Relaxed structures from a DFT study of Gd on Ga's site in Ga7AlAs8 (F-43m)

They can include metastable forms and reference structures, such as a clean host or a free molecule. Learned potentials proposed many of the starting structures, and made any amorphous part.

A periodic cell (Al4As32Ga27Gd), relaxed in r2SCAN with forces of up to 0.29 eV/Å left:
64
Lattice="0 11.3396 0 -11.3396 0 0 0 0 11.3396" pbc="T T T"
Gd -0.582 10.759 0.575
As -7.046 1.443 1.399
As -9.897 4.294 1.399
As -4.267 4.315 1.414
As -7.025 7.072 1.413
As -1.369 7.158 1.363
As -4.183 9.973 1.365
As -1.543 1.736 1.541
As -9.604 9.797 1.54
Ga -5.662 2.874 2.829
Ga -8.465 5.677 2.829
Ga -2.802 5.735 2.797
Ga -5.605 8.537 2.797
Ga -8.383 0.046 2.893
Ga -2.876 0.139 2.873
Ga -11.294 2.957 2.892
Ga -11.201 8.462 2.87
As -9.899 1.441 4.232
As -4.232 7.107 4.23
As -1.368 9.971 4.177
As -4.316 1.452 4.312
As -7.079 4.26 4.264
As -1.418 4.316 4.263
As -9.889 7.024 4.311
As -7.023 9.922 4.263
Al -11.316 0.023 5.642
Al -5.654 5.686 5.65
Ga -2.801 8.539 5.602
Ga -5.72 0.008 5.716
Ga -8.499 2.841 5.685
Ga -2.832 2.875 5.658
Ga -11.333 5.619 5.716
Ga -8.465 8.507 5.657
As -1.403 1.442 7.042
As -1.416 7.073 7.021
As -9.897 9.936 7.043
As -4.267 9.924 7.02
As -7.142 1.407 7.138
As -9.933 4.198 7.138
As -4.268 4.26 7.075
As -7.081 7.073 7.075
Ga -2.895 0.045 8.381
Ga -11.295 8.445 8.381
Ga -5.689 2.84 8.496
Ga -8.499 5.651 8.495
Ga -2.832 5.677 8.459
Ga -5.662 8.508 8.458
Ga -8.596 0.017 8.59
Ga -11.323 2.744 8.59
As -1.548 9.792 9.602
As -4.235 1.441 9.895
As -7.142 4.198 9.929
As -1.403 4.293 9.892
As -4.317 7.023 9.882
As -9.899 7.104 9.895
As -7.047 9.936 9.891
As -10.12 1.22 10.116
Ga -2.882 8.462 11.199
Al -5.647 0.023 11.311
Ga -8.595 2.745 11.318
Ga -2.895 2.956 11.291
Ga -5.72 5.619 11.329
Al -11.317 5.693 11.311
Ga -8.383 8.445 11.29

A periodic cell (Al4As32Ga27Gd, charge +2), relaxed in r2SCAN:
64
Lattice="0 11.3396 0 -11.3396 0 0 0 0 11.3396" pbc="T T T"
Gd -0.054 11.286 0.74
As -7.065 1.431 1.383
As -9.909 4.275 1.383
As -4.287 4.298 1.438
As -7.041 7.053 1.438
As -1.415 7.086 1.394
As -4.254 9.925 1.394
As -1.825 1.835 1.611
As -9.505 9.516 1.611
Ga -5.682 2.833 2.829
Ga -0.007 2.955 2.847
Ga -8.507 5.658 2.829
Ga -2.824 5.695 2.83
Ga -5.645 8.515 2.829
Ga -8.385 11.333 2.847
Ga -2.953 0.026 2.87
Ga -11.314 8.387 2.868
As -9.955 1.385 4.172
As -7.092 4.248 4.242
As -1.386 9.954 4.18
As -4.308 1.444 4.323
As -1.44 4.306 4.313
As -9.896 7.033 4.322
As -4.252 7.088 4.25
As -7.034 9.9 4.312
Ga -8.522 2.818 5.622
Ga -2.822 8.517 5.614
Al -11.338 0.002 5.655
Ga -2.831 2.839 5.695
Al -5.674 5.666 5.656
Ga -0.003 5.664 5.739
Ga -8.501 8.509 5.695
Ga -5.677 11.337 5.739
As -7.143 1.412 7.088
As -1.397 1.413 7.088
As -9.928 4.198 7.088
As -4.259 4.264 7.081
As -7.076 7.081 7.081
As -1.413 7.141 7.081
As -9.926 9.942 7.088
As -4.199 9.926 7.081
Ga -8.555 0.02 8.546
Ga -11.32 2.785 8.546
Ga -5.705 2.839 8.454
Ga -8.5 5.635 8.454
Ga -2.837 5.709 8.456
Ga -5.631 8.502 8.456
Ga -0.007 8.55 8.511
Ga -2.79 11.333 8.511
As -4.29 1.412 9.86
As -7.09 4.249 9.905
As -1.404 4.302 9.863
As -9.928 7.05 9.86
As -4.249 7.091 9.911
As -7.038 9.936 9.864
As -9.992 1.348 10.034
As -1.384 9.957 9.97
Ga -2.963 2.97 11.146
Ga -8.369 8.377 11.147
Al -5.66 0.002 11.324
Ga -8.514 2.826 11.292
Al -11.337 5.679 11.324
Ga -5.671 5.669 11.279
Ga -2.829 8.511 11.291

A periodic cell (Al4As32Ga27Gd), relaxed in r2SCAN with forces of up to 0.12 eV/Å left:
64
Lattice="0 11.3396 0 -11.3396 0 0 0 0 11.3396" pbc="T T T"
As -1.567 1.273 1.214
As -9.841 4.328 1.341
As -7.075 1.429 1.401
As -4.247 4.258 1.412
As -7.074 7.102 1.403
As -1.409 7.099 1.405
As -9.915 9.923 1.41
As -4.28 9.891 1.405
Ga -5.665 2.84 2.829
Ga -8.478 5.702 2.816
Ga -2.884 5.743 2.82
Ga -11.335 8.508 2.83
Ga -5.673 8.494 2.83
Ga -8.436 11.296 2.814
Ga -2.878 11.3 2.805
Gd -0.071 2.73 2.931
As -4.24 1.425 4.243
As -7.076 4.268 4.239
As -9.912 7.096 4.249
As -1.407 9.941 4.236
As -4.281 7.115 4.264
As -7.052 9.9 4.252
As -9.719 1.243 4.424
As -1.562 4.449 4.392
Ga -5.654 0.006 5.663
Ga -8.437 2.855 5.711
Ga -2.873 2.861 5.706
Ga -11.327 5.732 5.719
Al -5.671 5.67 5.674
Ga -8.497 8.511 5.67
Ga -2.826 8.524 5.655
Al -11.316 11.289 5.717
As -7.053 1.417 7.106
As -1.404 1.429 7.069
As -9.914 4.257 7.086
As -4.279 4.261 7.115
As -7.081 7.093 7.084
As -1.422 7.125 7.106
As -9.914 9.887 7.122
As -4.246 9.925 7.081
Ga -8.499 0.001 8.498
Ga -2.827 0.012 8.484
Ga -11.335 2.838 8.501
Ga -5.672 2.836 8.512
Ga -8.501 5.684 8.503
Ga -2.831 5.676 8.499
Ga -11.329 8.488 8.518
Ga -5.665 8.509 8.5
As -9.912 1.422 9.915
As -4.28 1.404 9.892
As -7.074 4.264 9.904
As -1.409 4.264 9.909
As -9.923 7.086 9.924
As -4.252 7.089 9.918
As -7.082 9.925 9.914
As -1.421 9.9 9.881
Ga -2.886 2.849 11.264
Ga -8.476 2.854 11.308
Al -11.326 5.681 11.328
Ga -5.667 5.673 11.334
Ga -8.5 8.506 11.324
Ga -2.831 8.508 11.329
Ga -11.327 11.288 11.273
Al -5.671 11.335 11.336

A periodic cell (Al4As32Ga27Gd, charge +2), relaxed in r2SCAN:
64
Lattice="0 11.3396 0 -11.3396 0 0 0 0 11.3396" pbc="T T T"
Ga -8.553 2.863 0.044
Al -11.305 5.659 0.01
Ga -5.626 5.66 0.01
As -1.595 1.042 1
As -7.094 1.444 1.413
As -4.176 4.231 1.438
As -7.087 7.04 1.418
As -1.39 7.113 1.4
As -9.857 9.892 1.41
As -4.321 9.875 1.385
As -10.033 4.195 1.476
Ga -8.506 0.046 2.838
Ga -5.664 2.85 2.821
Ga -8.55 5.629 2.804
Ga -2.853 5.799 2.841
Ga -11.327 8.525 2.822
Ga -5.731 8.504 2.834
Ga -2.87 11.251 2.782
Gd -0.681 2.763 2.915
As -9.947 1.427 4.246
As -4.191 1.461 4.209
As -7.095 4.257 4.226
As -9.867 7.146 4.234
As -1.401 9.938 4.232
As -7.078 9.978 4.242
As -4.32 7.143 4.274
As -1.605 4.675 4.636
Ga -5.614 0.02 5.649
Ga -8.503 2.831 5.627
Ga -2.828 8.534 5.643
Al -11.304 0 5.67
Al -5.703 5.677 5.666
Ga -8.457 8.554 5.67
Ga -2.875 2.888 5.765
Ga -11.152 5.807 5.789
As -7.076 1.424 7.035
As -1.402 1.436 7.071
As -9.855 4.257 7.119
As -4.325 4.285 7.136
As -7.086 7.106 7.091
As -1.435 7.139 7.109
As -9.916 9.925 7.082
As -4.246 9.932 7.075
Ga -2.828 0.025 8.475
Ga -11.326 2.846 8.484
Ga -5.73 2.835 8.509
Ga -8.454 5.683 8.544
Ga -2.829 5.675 8.505
Ga -11.274 8.502 8.504
Ga -5.656 8.511 8.498
Ga -8.458 11.338 8.457
As -9.87 1.433 9.864
As -4.316 1.395 9.869
As -1.389 4.271 9.894
As -9.916 7.078 9.928
As -4.243 7.09 9.919
As -7.084 9.918 9.904
As -1.435 9.891 9.862
As -7.088 4.247 9.972
Ga -2.85 2.831 11.213
Ga -11.159 11.217 11.197
Al -5.701 0.004 11.334
Ga -8.456 8.466 11.324
Ga -2.828 8.505 11.336

A periodic cell (Al4As32Ga27Gd), relaxed in r2SCAN with forces of up to 0.20 eV/Å left:
64
Lattice="0 11.3396 0 -11.3396 0 0 0 0 11.3396" pbc="T T T"
Al -0.002 5.635 0.021
As -1.591 1.247 1.152
As -7.078 1.415 1.396
As -9.937 4.229 1.426
As -4.249 4.253 1.392
As -7.106 7.069 1.409
As -1.42 7.098 1.398
As -9.921 9.923 1.397
As -4.307 9.868 1.395
Ga -5.669 2.839 2.815
Ga -8.524 5.66 2.817
Ga -2.902 5.748 2.805
Ga -11.337 8.508 2.819
Ga -5.692 8.464 2.828
Ga -8.428 11.276 2.807
Ga -2.892 11.289 2.769
Gd -0.21 2.591 3.058
As -4.235 1.431 4.226
As -7.079 4.259 4.236
As -9.919 7.1 4.247
As -7.047 9.884 4.244
As -1.403 9.949 4.223
As -4.289 7.11 4.256
As -9.675 1.2 4.449
As -1.581 4.501 4.398
Ga -5.654 0.004 5.646
Ga -2.831 8.524 5.639
Ga -8.429 2.845 5.712
Ga -2.884 2.892 5.699
Ga -11.331 5.747 5.724
Al -5.68 5.669 5.668
Ga -8.495 8.505 5.668
Al -11.294 11.261 5.731
As -1.403 1.432 7.042
As -7.05 1.408 7.103
As -9.916 4.257 7.071
As -4.302 4.261 7.123
As -7.087 7.082 7.085
As -1.429 7.127 7.104
As -9.918 9.85 7.145
As -4.253 9.921 7.064
Ga -2.83 0.006 8.458
Ga -11.337 2.837 8.486
Ga -5.695 2.829 8.519
Ga -8.506 5.671 8.506
Ga -2.838 5.677 8.491
Ga -11.337 8.451 8.541
Ga -5.669 8.506 8.492
Ga -8.497 11.33 8.491
As -9.919 1.411 9.896
As -4.292 1.393 9.869
As -7.102 4.248 9.925
As -1.42 4.256 9.896
As -9.933 7.044 9.949
As -4.262 7.082 9.912
As -7.092 9.91 9.914
As -1.43 9.887 9.864
Ga -2.903 2.838 11.232
Ga -11.334 11.271 11.244
Ga -8.52 2.84 11.336
Ga -5.682 5.669 11.329
Ga -8.509 8.488 11.325
Ga -2.84 8.504 11.319
Al -5.679 11.325 11.322

A periodic cell (Al4As32Ga27Gd), relaxed in r2SCAN with forces of up to 0.21 eV/Å left:
64
Lattice="0 11.3396 0 -11.3396 0 0 0 0 11.3396" pbc="T T T"
Ga -8.541 2.861 0.008
Al 0 5.644 0.025
As -1.586 1.266 1.129
As -7.076 1.438 1.389
As -4.247 4.274 1.396
As -7.11 7.078 1.411
As -1.415 7.12 1.395
As -9.915 9.94 1.391
As -4.305 9.884 1.39
As -9.978 4.214 1.456
Ga -5.669 2.856 2.814
Ga -8.542 5.662 2.809
Ga -2.904 5.781 2.801
Ga -11.332 8.527 2.817
Ga -5.698 8.487 2.827
Ga -8.425 11.297 2.798
Ga -2.886 11.312 2.755
Gd -0.267 2.563 3.105
As -4.229 1.45 4.22
As -7.077 4.281 4.232
As -9.916 7.118 4.245
As -7.05 9.909 4.242
As -1.394 9.978 4.216
As -4.287 7.142 4.255
As -9.66 1.228 4.442
As -1.584 4.54 4.401
Ga -5.651 0.026 5.644
Ga -2.827 8.56 5.635
Ga -8.425 2.872 5.713
Ga -2.884 2.915 5.697
Al -5.675 5.692 5.663
Ga -11.328 5.775 5.728
Ga -8.489 8.519 5.665
Al -11.275 11.282 5.727
As -1.394 1.453 7.031
As -7.05 1.427 7.101
As -9.915 4.279 7.071
As -4.304 4.28 7.124
As -7.086 7.096 7.086
As -1.431 7.154 7.101
As -9.91 9.866 7.143
As -4.253 9.945 7.065
Ga -2.827 0.034 8.45
Ga -8.49 0.004 8.491
Ga -5.698 2.843 8.521
Ga -11.332 2.852 8.482
Ga -8.504 5.687 8.509
Ga -2.836 5.697 8.488
Ga -11.337 8.471 8.538
Ga -5.665 8.519 8.49
As -9.917 1.426 9.892
As -4.287 1.415 9.868
As -7.109 4.259 9.931
As -1.415 4.275 9.889
As -9.933 7.06 9.95
As -4.262 7.096 9.913
As -7.086 9.924 9.912
As -1.431 9.908 9.856
Ga -2.904 2.868 11.228
Ga -11.328 11.282 11.234
Al -5.675 0.007 11.318
Ga -5.684 5.681 11.329
Ga -8.504 8.501 11.323
Ga -2.836 8.521 11.312

A periodic cell (Al4As32Ga27Gd), relaxed in r2SCAN with forces of up to 0.15 eV/Å left:
64
Lattice="0 11.3396 0 -11.3396 0 0 0 0 11.3396" pbc="T T T"
Al -5.671 11.329 0
As -1.581 1.259 1.24
As -9.769 4.4 1.262
As -7.083 1.412 1.41
As -4.243 4.247 1.416
As -7.057 7.101 1.408
As -1.41 7.082 1.415
As -9.918 9.925 1.41
As -4.278 9.883 1.413
Gd -11.311 2.755 2.82
Ga -5.667 2.83 2.828
Ga -8.462 5.709 2.816
Ga -2.865 5.71 2.839
Ga -11.333 8.506 2.825
Ga -5.658 8.484 2.83
Ga -8.446 11.288 2.84
Ga -2.88 11.291 2.816
As -4.242 1.417 4.245
As -7.083 4.25 4.244
As -9.922 7.08 4.243
As -7.049 9.884 4.249
As -1.407 9.926 4.242
As -1.521 4.375 4.35
As -4.273 7.096 4.26
As -9.746 1.243 4.428
Ga -8.454 2.833 5.71
Ga -2.855 2.844 5.691
Al -5.669 5.656 5.67
Ga -0.006 5.704 5.696
Ga -8.505 8.496 5.66
Ga -2.829 8.508 5.656
Al -11.323 11.293 5.716
Ga -5.659 11.336 5.659
As -7.05 1.416 7.103
As -1.409 1.42 7.076
As -4.263 4.245 7.096
As -9.924 4.25 7.08
As -7.083 7.083 7.079
As -1.418 7.105 7.097
As -9.923 9.881 7.108
As -4.248 9.92 7.082
Ga -2.827 0.002 8.492
Ga -11.334 2.83 8.503
Ga -5.657 2.833 8.495
Ga -8.503 5.671 8.495
Ga -2.828 5.662 8.496
Ga -11.33 8.484 8.498
Ga -5.669 8.504 8.5
Ga -8.502 11.332 8.491
As -9.914 1.412 9.92
As -4.282 1.406 9.889
As -7.055 4.256 9.887
As -1.41 4.25 9.919
As -9.927 7.093 9.9
As -4.246 7.084 9.915
As -7.091 9.923 9.919
As -1.415 9.885 9.88
Ga -8.451 2.849 11.286
Ga -2.882 2.828 11.28
Al -11.323 5.697 11.311
Ga -5.658 5.664 11.334
Ga -8.504 8.499 11.327
Ga -2.826 8.498 11.337
Ga -0.009 11.288 11.279

A periodic cell (Al8As64Ga55Gd), relaxed in r2SCAN:
128
Lattice="-11.3396 0 11.3396 0 11.3396 11.3396 -11.3396 11.3396 0" pbc="T T T"
Ga -5.67 5.671 0.001
As -1.552 1.267 1.284
As -4.254 4.248 1.417
As -7.087 7.085 1.418
As -9.92 9.917 1.415
Ga -5.674 2.834 2.838
Ga -2.881 5.714 2.841
Ga -11.342 8.505 2.838
Ga -8.458 11.293 2.838
As -4.253 1.413 4.252
As -7.085 4.254 4.255
As -9.922 7.086 4.252
As -4.279 7.113 4.256
As -12.754 9.924 4.258
As -7.062 9.896 4.257
As -1.574 4.4 4.413
As -9.776 12.606 4.392
Ga -5.672 0 5.671
Ga -8.503 2.835 5.668
Ga -11.339 5.671 5.669
Al -5.675 5.674 5.668
Ga -0.004 5.714 5.718
Ga -14.172 8.503 5.669
Ga -8.504 8.499 5.674
Al -11.329 11.308 5.705
Ga -14.222 14.172 5.719
Ga -8.46 14.166 5.712
As -7.088 1.416 7.087
As -9.922 4.251 7.085
As -4.28 4.258 7.107
As -12.757 7.085 7.089
As -7.085 7.086 7.087
As -1.42 7.113 7.116
As -15.591 9.922 7.087
As -9.922 9.905 7.102
As -4.252 9.919 7.087
As -12.756 12.754 7.088
As -7.061 12.751 7.113
As -9.922 15.589 7.09
Ga -11.34 2.836 8.504
Ga -14.172 5.666 8.506
Ga -8.504 5.67 8.499
Ga -17.009 8.507 8.506
Ga -11.338 8.511 8.501
Ga -5.671 8.503 8.506
Ga -14.172 11.34 8.508
Ga -8.504 11.333 8.509
Ga -17.002 14.169 8.501
Ga -11.343 14.173 8.508
Ga -14.173 17.003 8.51
As -9.922 1.413 9.919
As -12.752 4.252 9.928
As -7.057 4.253 9.894
As -15.591 7.086 9.922
As -9.918 7.116 9.891
As -4.251 7.084 9.921
As -18.422 9.926 9.926
As -12.756 9.921 9.926
As -7.082 9.922 9.925
As -1.421 9.896 9.899
As -15.588 12.756 9.924
As -9.921 12.756 9.923
As -4.276 12.75 9.899
As -12.751 15.594 9.927
As -7.087 15.592 9.924
As -9.92 18.425 9.922
Al -11.328 5.72 11.292
Ga -19.841 8.503 11.336
Ga -14.173 8.504 11.343
Ga -8.503 8.509 11.337
Al -17.004 11.343 11.339
Ga -11.339 11.342 11.341
Al -5.677 11.345 11.339
Ga -0.005 11.294 11.297
Ga -19.792 14.169 11.29
Ga -14.171 14.175 11.338
Ga -8.507 14.176 11.343
Ga -2.874 14.162 11.298
Ga -17.003 17.009 11.34
Al -11.339 17.015 11.34
Ga -14.175 19.837 11.341
As -9.748 4.42 12.58
As -4.278 9.902 12.746
As -12.753 7.083 12.759
As -7.056 7.115 12.755
As -15.589 9.926 12.752
As -9.921 9.923 12.757
As -18.421 12.753 12.757
As -12.756 12.757 12.758
As -7.089 12.758 12.758
As -15.589 15.591 12.757
As -9.925 15.596 12.753
As -12.755 18.425 12.758
Gd -11.324 2.874 14.167
Ga -17.004 8.507 14.167
Ga -11.34 8.508 14.175
Ga -14.172 11.337 14.174
Ga -8.505 11.342 14.176
Ga -17.007 14.175 14.175
Ga -11.335 14.177 14.173
Ga -14.172 17.01 14.175
Ga -8.505 17.006 14.175
Ga -19.791 17.055 14.174
Ga -17.003 19.849 14.179
Ga -14.217 22.629 14.169
As -9.923 7.086 15.591
As -12.751 9.926 15.595
As -7.088 9.922 15.594
As -15.589 12.756 15.592
As -9.922 12.758 15.592
As -18.419 15.593 15.598
As -12.755 15.591 15.592
As -15.59 18.425 15.594
Ga -14.172 8.509 17.006
Ga -8.505 8.506 17.012
Ga -17.004 11.339 17.01
Al -11.339 11.346 17.008
Ga -14.173 14.176 17.011
Al -17.007 17.015 17.011
As -9.924 9.926 18.42
As -12.755 12.758 18.426
As -15.592 15.597 18.423
As -18.425 18.428 18.427
Ga -14.174 11.34 19.839
Ga -17.004 14.181 19.844
Ga -19.843 17.012 19.845
Ga -22.669 19.847 19.843
Ga -19.842 22.673 19.842

A periodic cell (Al4As32Ga27Gd), relaxed in HSE06 with forces of up to 0.12 eV/Å left:
64
Lattice="0 11.3396 0 -11.3396 0 0 0 0 11.3396" pbc="T T T"
As -1.581 1.256 1.207
As -9.827 4.349 1.321
As -7.074 1.423 1.404
As -4.245 4.26 1.407
As -7.073 7.103 1.404
As -1.411 7.096 1.406
As -9.914 9.928 1.407
As -4.289 9.888 1.403
Ga -5.664 2.842 2.827
Ga -8.473 5.703 2.819
Ga -2.886 5.742 2.824
Ga -11.334 8.512 2.828
Ga -5.674 8.492 2.833
Ga -8.436 11.293 2.821
Ga -2.883 11.292 2.803
Gd -0.067 2.734 2.929
As -4.237 1.428 4.24
As -7.075 4.265 4.246
As -9.913 7.098 4.247
As -1.404 9.942 4.241
As -4.28 7.117 4.263
As -7.048 9.9 4.251
As -9.711 1.227 4.442
As -1.577 4.458 4.408
Ga -5.653 0.008 5.659
Ga -8.437 2.848 5.717
Ga -2.881 2.865 5.714
Ga -11.33 5.737 5.717
Al -5.67 5.674 5.672
Ga -8.495 8.511 5.666
Ga -2.827 8.523 5.656
Al -11.311 11.28 5.728
As -7.048 1.415 7.107
As -1.405 1.427 7.065
As -9.915 4.262 7.081
As -4.287 4.265 7.118
As -7.082 7.091 7.084
As -1.42 7.126 7.107
As -9.911 9.88 7.127
As -4.244 9.931 7.078
Ga -8.496 0.001 8.496
Ga -2.826 0.013 8.486
Ga -11.334 2.84 8.496
Ga -5.675 2.836 8.514
Ga -8.5 5.679 8.504
Ga -2.831 5.678 8.496
Ga -11.332 8.487 8.52
Ga -5.663 8.51 8.497
As -9.912 1.421 9.91
As -4.281 1.406 9.889
As -7.071 4.263 9.906
As -1.411 4.263 9.91
As -9.921 7.088 9.918
As -4.249 7.091 9.917
As -7.082 9.924 9.916
As -1.42 9.9 9.882
Ga -2.887 2.844 11.264
Ga -8.473 2.851 11.306
Al -11.328 5.688 11.32
Ga -5.667 5.675 11.333
Ga -8.502 8.505 11.327
Ga -2.831 8.51 11.331
Ga -11.331 11.289 11.27
Al -5.671 11.336 11.334

A periodic cell (Al4As32Ga27Gd, charge +2), relaxed in HSE06:
64
Lattice="0 11.3396 0 -11.3396 0 0 0 0 11.3396" pbc="T T T"
Ga -8.541 2.865 0.039
Al -11.305 5.656 0.014
Ga -5.627 5.656 0.014
As -1.611 1.026 0.994
As -7.091 1.44 1.412
As -4.18 4.232 1.439
As -7.089 7.045 1.409
As -1.389 7.109 1.4
As -9.861 9.895 1.413
As -4.319 9.871 1.382
As -10.023 4.193 1.477
Ga -8.501 0.039 2.839
Ga -5.664 2.851 2.82
Ga -8.539 5.633 2.803
Ga -2.855 5.793 2.838
Ga -11.329 8.528 2.821
Ga -5.733 8.501 2.835
Ga -2.876 11.247 2.794
Gd -0.696 2.769 2.907
As -9.942 1.432 4.239
As -4.194 1.462 4.208
As -7.09 4.258 4.229
As -9.868 7.147 4.221
As -1.395 9.945 4.235
As -7.079 9.973 4.249
As -4.316 7.144 4.277
As -1.619 4.682 4.65
Ga -5.614 0.026 5.644
Ga -8.497 2.829 5.631
Ga -2.823 8.54 5.641
Al -11.295 0 5.67
Al -5.699 5.677 5.668
Ga -8.463 8.543 5.669
Ga -2.879 2.877 5.767
Ga -11.149 5.814 5.787
As -7.077 1.419 7.039
As -1.396 1.434 7.064
As -9.857 4.253 7.115
As -4.323 4.286 7.141
As -7.08 7.108 7.091
As -1.443 7.139 7.109
As -9.912 9.922 7.086
As -4.247 9.937 7.071
Ga -8.463 0 8.468
Ga -2.823 0.027 8.469
Ga -11.329 2.848 8.482
Ga -5.732 2.833 8.514
Ga -8.46 5.686 8.534
Ga -2.827 5.674 8.51
Ga -11.277 8.499 8.507
Ga -5.648 8.513 8.496
As -9.871 1.446 9.864
As -4.311 1.391 9.87
As -1.389 4.269 9.899
As -9.916 7.076 9.931
As -4.249 7.088 9.92
As -7.08 9.918 9.901
As -1.443 9.891 9.862
As -7.089 4.258 9.966
Ga -2.853 2.835 11.221
Ga -11.157 11.218 11.191
Al -5.698 0.003 11.335
Ga -8.462 8.476 11.322
Ga -2.827 8.498 11.335

A periodic cell (Al4As32Ga27Gd, charge +2), relaxed in DD-RSH-CAM:
64
Lattice="0 11.3396 0 -11.3396 0 0 0 0 11.3396" pbc="T T T"
Ga -8.547 2.867 0.044
Al -11.303 5.65 0.02
Ga -5.622 5.653 0.017
As -1.613 1.015 0.982
As -7.089 1.441 1.409
As -4.173 4.229 1.442
As -7.089 7.038 1.41
As -1.383 7.107 1.395
As -9.856 9.893 1.416
As -4.322 9.872 1.378
As -10.042 4.179 1.491
Ga -8.504 0.044 2.84
Ga -5.663 2.851 2.819
Ga -8.545 5.627 2.801
Ga -2.853 5.795 2.836
Ga -11.329 8.528 2.821
Ga -5.737 8.5 2.835
Ga -2.876 11.245 2.794
Gd -0.727 2.768 2.909
As -9.956 1.442 4.23
As -4.187 1.466 4.204
As -7.088 4.261 4.229
As -9.864 7.15 4.217
As -7.078 9.978 4.249
As -1.391 9.95 4.238
As -4.319 7.14 4.28
As -1.621 4.693 4.661
Ga -5.608 0.029 5.641
Ga -8.5 2.829 5.627
Ga -2.822 8.541 5.64
Al -11.293 0.004 5.666
Al -5.701 5.675 5.667
Ga -8.461 8.546 5.668
Ga -2.879 2.877 5.769
Ga -11.14 5.82 5.792
As -7.076 1.419 7.034
As -1.391 1.431 7.06
As -9.853 4.25 7.117
As -4.327 4.29 7.139
As -7.079 7.106 7.089
As -1.443 7.14 7.109
As -9.915 9.926 7.083
As -4.245 9.936 7.071
Ga -8.462 0.001 8.465
Ga -2.822 0.028 8.469
Ga -11.328 2.848 8.481
Ga -5.736 2.833 8.515
Ga -8.459 5.685 8.537
Ga -2.826 5.674 8.51
Ga -11.276 8.498 8.507
Ga -5.648 8.513 8.497
As -9.866 1.45 9.861
As -4.314 1.387 9.874
As -1.382 4.274 9.901
As -9.92 7.071 9.937
As -4.248 7.088 9.92
As -7.078 9.921 9.904
As -1.443 9.89 9.86
As -7.09 4.257 9.973
Ga -2.85 2.837 11.22
Ga -11.148 11.213 11.184
Al -5.701 0.003 11.336
Ga -8.46 8.473 11.323
Ga -2.826 8.498 11.334

A periodic cell (Al4As32Ga27Gd), relaxed in DD-RSH-CAM with forces of up to 0.13 eV/Å left:
64
Lattice="0 11.3396 0 -11.3396 0 0 0 0 11.3396" pbc="T T T"
As -1.58 1.257 1.204
As -9.837 4.346 1.324
As -7.072 1.423 1.4
As -4.245 4.259 1.408
As -7.074 7.101 1.404
As -1.407 7.096 1.402
As -9.915 9.928 1.408
As -4.29 9.891 1.401
Ga -5.663 2.841 2.827
Ga -8.476 5.701 2.818
Ga -2.886 5.743 2.82
Ga -11.333 8.511 2.828
Ga -5.675 8.491 2.832
Ga -8.436 11.293 2.818
Ga -2.882 11.294 2.804
Gd -0.07 2.728 2.935
As -4.236 1.428 4.24
As -7.073 4.268 4.246
As -9.912 7.098 4.246
As -1.401 9.946 4.242
As -4.282 7.114 4.266
As -7.048 9.9 4.251
As -9.711 1.221 4.448
As -1.576 4.462 4.406
Ga -5.652 0.009 5.658
Ga -8.436 2.85 5.716
Ga -2.879 2.865 5.711
Ga -11.327 5.738 5.718
Al -5.671 5.672 5.673
Ga -8.496 8.511 5.665
Ga -2.826 8.524 5.655
Al -11.313 11.279 5.729
As -7.048 1.415 7.107
As -1.401 1.426 7.062
As -9.915 4.261 7.081
As -4.288 4.267 7.115
As -7.08 7.09 7.081
As -1.42 7.126 7.106
As -9.913 9.882 7.125
As -4.244 9.931 7.078
Ga -8.497 0.003 8.496
Ga -2.825 0.013 8.485
Ga -11.333 2.839 8.497
Ga -5.675 2.836 8.515
Ga -8.501 5.679 8.504
Ga -2.831 5.679 8.496
Ga -11.332 8.486 8.521
Ga -5.662 8.51 8.497
As -9.911 1.422 9.91
As -4.284 1.402 9.893
As -7.073 4.263 9.908
As -1.407 4.267 9.911
As -9.923 7.084 9.922
As -4.249 7.09 9.918
As -7.08 9.927 9.917
As -1.421 9.9 9.881
Ga -2.887 2.848 11.263
Ga -8.477 2.851 11.308
Al -11.33 5.686 11.322
Ga -5.667 5.675 11.334
Ga -8.502 8.505 11.327
Ga -2.831 8.51 11.33
Ga -11.328 11.289 11.269
Al -5.672 11.335 11.335
